DFT results

## O-site N dopant in amorphous InGaZnO (In/Ga/Zn = 2/3/1), at an O site with original Ga–O bonds of 1.87 and 2.04 Å and In–O bonds of 2.26 and 2.41 Å
hybrid DFT (HSE06) results
remark: a learned potential made the glass; not checked against measurements, and a related check on crystals missed; the RPA puts such levels lower in energy; one site in one model; may include the glass's own relaxation
transition level below conduction band (+1/-1): 1.25 eV

## amorphous InGaZnO4, In atom (with a share of the trapped electrons; neighbours O at 2.08, 2.13 and 2.15 Å; nearest metal Ga at 2.66 Å; 4.68 Å from the defect) at interstitial H (charge -1; as a hydroxyl; nearest metals Zn at 2.4 Å, Zn at 2.4 Å, Zn at 2.5 Å, In at 2.7 Å and Ga at 2.8 Å)
DFT (r2SCAN) results
remark: not checked against measurements; a learned potential made the glass; metals trap two of the electrons, and in HSE06 such forms are almost never as stable as charge +1; includes a lasting rearrangement of the glass; without the cell's charged background, about 0.2 eV higher per unit of positive charge; with the core hole its sign may differ
initial-state In 1s binding-energy shift (relative to its element's mean in the defect-free film): 0.18 eV
initial-state In 1s binding-energy shift (relative to the same atom without the defect): 0.53 eV

## Os in P6_3/mmc, freestanding 1.78-nm-thick (11-20)-oriented thin film, 13 ML, T = 300 K, I ∥ [1-100]
RPBE on rescaled r²SCAN geometries results
remark: not checked against measurements; the relaxation wasn't fully converged; functionals differ widely on its moments
ballistic conductance per width: 14.7 G₀/nm
ballistic conductance per cross-sectional area: 0.636 ×10¹⁵ S/m²
ratio to the bulk's ballistic conductance per area: 0.569
ratio to the bulk's conductivity (at the same constant relaxation time): 0.213
share of the ballistic conductance in the majority spin channel: 49 %

## Si(100)-(2×1), with one OH and one H on each dimer, and every OH on the same side of the row, reaction O-H* + AlCl3 → O-AlCl2* + HCl (first ligand exchange), 1.18 nm² cell
transition-state theory on HSE06-D3(BJ)//r²SCAN+rVV10 with a ωB97M-V cluster correction results
remark: r2SCAN+rVV10 missed its lab check on barriers
log10 of the rate constant of crossing the barrier in s⁻¹ (from the adsorbed state, 100 °C): -0.1
log10 of the rate constant of crossing the barrier in s⁻¹ (from the adsorbed state, 200 °C): 2.6
log10 of the rate constant of crossing the barrier in s⁻¹ (from the adsorbed state, 300 °C): 4.3
log10 of the rate constant of crossing the barrier in s⁻¹ (from the adsorbed state, 400 °C): 5.6

## the gas-phase dissociative electron attachment e⁻ + BCl3(SMe2) → BCl2(SMe2) + Cl⁻
CCSD(T)//ωB97X-D3(BJ) results
remark: not checked against measurements
thermochemical threshold energy at 0 K: 1.24 eV

## the gas-phase dissociation Hf(OMe)4(PH3) → Hf(OMe)4 + PH3
r²SCAN-D4//ωB97X-D3(BJ) results
remark: not checked against measurements
bond dissociation energy at 0 K: 0.12 eV

## amorphous oxide with a metal composition of In:Ga:Zn = 2:2:1, O atom (neighbours Ga at 1.84 Å (which has 4 O), In at 2.20 Å (6 O), In at 2.32 Å (6 O), In at 2.40 Å (5 O)), pristine structure from quench run 3, 1 eV line broadening, absolute energy scale set by the measured peak of ZnO
r²SCAN with a full core hole results
remark: not checked against measurements; a learned potential made the glass
peak cross-section of the O K-edge absorption (1st of 3 peaks): 1.12 Mb
peak cross-section of the O K-edge absorption (2nd of 3 peaks): 1.07 Mb
peak cross-section of the O K-edge absorption (3rd of 3 peaks): 0.32 Mb

## a 6-atom Ru cluster on Ta(110), lowest form found, unreacted with the surface
r²SCAN+rVV10 results
remark: this method missed its lab check
binding energy per atom against isolated adatoms (positive if bound): -0.13 eV
energy to detach one atom as an isolated adatom: -0.17 eV
energy per atom relative to the bulk metal: -0.11 eV
binding energy per atom against free atoms (positive if bound): 6.78 eV
energy to split into adsorbed clusters of 4 and 2 atoms: -0.07 eV
energy to split into adsorbed clusters of 3 and 3 atoms: 0.01 eV